Calculated properties

Compound  System  Method  Remark  Result
clean (110)-oriented RuAl surface  surface Al atom (bonded to 6 Ru and 2 Al, and to Nb of the adsorbate; 0.3 Å below the adsorbate-free surface's top heavy atom) beside intact adsorbed NbCl5, coverage 1.00 per nm²  RPBE ΔSCF on r2SCAN+rVV10 geometries  its lab check passed, but had no case like this; at best metastable, as a reacted form is lower  ΔBE(Al 2p3/2) vs. the substrate peak -0.24 eV
clean (10-10)-oriented AlN surface  surface Al atom (bonded to 3 N, and to N of the adsorbate; level with the adsorbate-free surface's top heavy atom) beside intact adsorbed HNMe2, coverage 1.08 per nm²  PBEsol ΔSCF on r2SCAN+rVV10 geometries  its lab check passed, but had no case like this  ΔBE(Al 2p3/2) vs. the substrate peak 0.22 eV
bare NiAl(110)  surface Al atom (bonded to 6 Ni and 2 Al, and to O of the adsorbate; 0.2 Å above the adsorbate-free surface's top heavy atom) beside intact adsorbed MeOH, coverage 1.08 per nm²  RPBE ΔSCF on r2SCAN+rVV10 geometries  its lab check passed, but had no case like this  ΔBE(Al 2p3/2) vs. the substrate peak 0.41 eV
amorphous Al2O3 with 7.2 F per nm²  surface Al atom (bonded to F and 3 O; 1.6 Å below the adsorbate-free surface's top heavy atom) beside intact adsorbed HBr, coverage 0.90 per nm²  r2SCAN ΔSCF on r2SCAN+rVV10 geometries  its lab check passed, but had no case like this; one small patch, and a learned potential made the glass; the surface is metastable, as it has a lower form; a bond of the surface opens  ΔBE(Al 2p3/2) vs. the substrate peak -0.16 eV; initial-state contribution to the substrate-referenced aluminum 2p3/2 binding-energy shift -0.61 eV; final-state contribution to the Al 2p3/2 core-level shift relative to the substrate peak 0.45 eV
Si(100)-(2×1) slab with one OH at the same end of every dimer in a row and one H at the opposite end  Al atom (bonded to 3 C, and to O of the surface) of intact adsorbed AlEt3, coverage 0.85 per nm²  HSE06 ΔSCF on r2SCAN+rVV10 geometries  not checked against measurements  aluminum 2p3/2 binding energy minus that of aluminum bonded to 3 carbon atoms in gaseous AlEt3 -2.43 eV
amorphous InGaZnO4 with a surface OH density of 6.9 nm⁻²  Al atom (in AlClHO; bonded to O and Cl, and to 2 O of the surface) of the adsorbed product of the step O-AlMeCl* + H2O → O-AlCl(OH)* + CH4 (earlier: AlMe2Cl monomer binds at O-H and loses Me as CH4), coverage 0.86 per nm²  r2SCAN ΔSCF on r2SCAN+rVV10 geometries  not checked against measurements; one small patch, and a learned potential made the glass; the surface is metastable, as it has a lower form; the product may have lower forms  Al 2p3/2 XPS chemical shift vs. gas-phase Al(CH3)2Cl (its Al bonded to 2 C and Cl) -1.21 eV; initial-state part of the Al 2p3/2 shift (relative to Al bonded to 2 C and Cl in gaseous AlMe2Cl) -0.24 eV; final-state (screening) part of the Al 2p3/2 shift (relative to Al bonded to 2 C and Cl in gaseous AlMe2Cl) -0.97 eV
α-cristobalite SiO2(101) with 4.9 single silanols per nm²  Al atom (in C4H9AlO; bonded to O and C, and to 2 O of the surface) of the adsorbed product of the step O-AlMe(OiPr)* + H → O-AlMe(OCMe2)* + H2 (earlier: AlMe2(OiPr) monomer binds at O-H and loses Me as CH4), coverage 0.61 per nm²  r2SCAN ΔSCF on r2SCAN+rVV10 geometries  not checked against measurements; the product may have lower forms  Al 2p3/2 core-electron binding energy shift (ΔCEBE) from Al attached to O and 2 C in gaseous (CH3)2AlOCH(CH3)2 0.09 eV; initial-state part of the Al 2p3/2 shift (relative to Al bonded to O and 2 C in gaseous AlMe2(OiPr)) 0.68 eV; final-state (screening) part of the Al 2p3/2 shift (relative to Al bonded to O and 2 C in gaseous AlMe2(OiPr)) -0.59 eV
adsorbate-free Mo(110)  Al atom (in C4H10AlO; bonded to O and C, and to 2 Mo of the surface) of reacted AlMe2(OiPr) (split into C4H10AlO (on Mo) and CH3 (on Mo)), coverage 0.89 per nm²  RPBE ΔSCF on r2SCAN+rVV10 geometries  not checked against measurements; other products may be lower  core-level Al 2p3/2 binding-energy shift (relative to Al bonded to O and 2 C in gaseous AlMe2(OiPr), after adding the adsorbate-free surface's work function) -2.30 eV